r2SCAN with spin–orbit coupling gives p-type transport in SnH5C2PO3 (Cc, no. 9) a Seebeck coefficient (1e+18 cm⁻³ doping, 300 K) of 750 μV K⁻¹, a Seebeck coefficient (1e+19 cm⁻³ doping, 300 K) of 552 μV K⁻¹, a Seebeck coefficient (1e+20 cm⁻³ doping, 300 K) of 354 μV K⁻¹ and a Seebeck coefficient (1e+21 cm⁻³ doping, 300 K) of 159 μV K⁻¹. r2SCAN with spin–orbit coupling gives p-type transport in N10 Si7 Sr1 (Pc, no. 7) a Seebeck coefficient (1e+18 cm⁻³ doping, 300 K) of 642 μV K⁻¹, a Seebeck coefficient (1e+19 cm⁻³ doping, 300 K) of 444 μV K⁻¹, a Seebeck coefficient (1e+20 cm⁻³ doping, 300 K) of 251 μV K⁻¹ and a Seebeck coefficient (1e+21 cm⁻³ doping, 300 K) of 86 μV K⁻¹. r2SCAN with spin–orbit coupling gives p-type transport in B6 Ga1 O12 P1 Zn3 (R3m, no. 160) a Seebeck coefficient (1e+18 cm⁻³ doping, 300 K) of 782 μV K⁻¹, a Seebeck coefficient (1e+19 cm⁻³ doping, 300 K) of 584 μV K⁻¹, a Seebeck coefficient (1e+20 cm⁻³ doping, 300 K) of 385 μV K⁻¹ and a Seebeck coefficient (1e+21 cm⁻³ doping, 300 K) of 184 μV K⁻¹. r2SCAN with spin–orbit coupling gives electrons in the conduction band of Cr2 K2 O8 Pb1 (R-3m, no. 166) a Seebeck coefficient (1e+18 cm⁻³ doping, 300 K) of -614 μV K⁻¹, a Seebeck coefficient (1e+19 cm⁻³ doping, 300 K) of -415 μV K⁻¹, a Seebeck coefficient (1e+20 cm⁻³ doping, 300 K) of -218 μV K⁻¹ and a Seebeck coefficient (1e+21 cm⁻³ doping, 300 K) of -48 μV K⁻¹. HSE06 with spin–orbit coupling gives electrons in the conduction band of Ir1 S1 Sb1 (Pca2_1, no. 29) a Seebeck coefficient (1e+18 cm⁻³ doping, 300 K) of -440 μV K⁻¹, a Seebeck coefficient (1e+19 cm⁻³ doping, 300 K) of -246 μV K⁻¹, a Seebeck coefficient (1e+20 cm⁻³ doping, 300 K) of -88 μV K⁻¹ and a Seebeck coefficient (1e+21 cm⁻³ doping, 300 K) of -38 μV K⁻¹. HSE06 with spin–orbit coupling predicts that electrons in the conduction band of Al1 S4 Ta1 (P2/m, no. 10) has a Seebeck coefficient (1e+18 cm⁻³ doping, 300 K) of -478 μV K⁻¹, a Seebeck coefficient (1e+19 cm⁻³ doping, 300 K) of -290 μV K⁻¹, a Seebeck coefficient (1e+20 cm⁻³ doping, 300 K) of -124 μV K⁻¹ and a Seebeck coefficient (1e+21 cm⁻³ doping, 300 K) of -27 μV K⁻¹. r2SCAN with spin–orbit coupling predicts that holes in Ga8As7P (F-43m) has a Seebeck coefficient (1e+18 cm⁻³ doping, 300 K) of 437 μV K⁻¹, a Seebeck coefficient (1e+19 cm⁻³ doping, 300 K) of 246 μV K⁻¹, a Seebeck coefficient (1e+20 cm⁻³ doping, 300 K) of 101 μV K⁻¹ and a Seebeck coefficient (1e+21 cm⁻³ doping, 300 K) of 41 μV K⁻¹. HSE06 with spin–orbit coupling predicts that p-type transport in F6 Mg1 Zn2 (P-31m, no. 162) has a Seebeck coefficient (1e+18 cm⁻³ doping, 300 K) of 687 μV K⁻¹, a Seebeck coefficient (1e+19 cm⁻³ doping, 300 K) of 489 μV K⁻¹, a Seebeck coefficient (1e+20 cm⁻³ doping, 300 K) of 297 μV K⁻¹ and a Seebeck coefficient (1e+21 cm⁻³ doping, 300 K) of 146 μV K⁻¹.